Simulation summary

| compound | system | functional | remark | Hf 4f7/2 chemical shift ΔEB relative to Hf with 4 N nearest neighbours in Hf(NMe2)4 vapour [eV] | initial-state part of the Hf 4f7/2 shift (relative to Hf bonded to 4 N in gaseous Hf(NMe2)4) [eV] | final-state (screening) part of the Hf 4f7/2 shift (relative to Hf bonded to 4 N in gaseous Hf(NMe2)4) [eV] |
|---|---|---|---|---|---|---|
| fluorinated (-111) surface of monoclinic HfO2 with 18.3 F atoms per nm² | Hf atom (bonded to 4 N, and to 2 F of the surface) of intact adsorbed Hf(NMe2)4, coverage 0.76 per nm² | r2SCAN ΔSCF on r2SCAN+rVV10 geometries | not checked against measurements; the surface is metastable, as it has a lower form; a bond of the surface opens; less sure for a transition metal in a compound | 2.89 | 3.74 | -0.85 |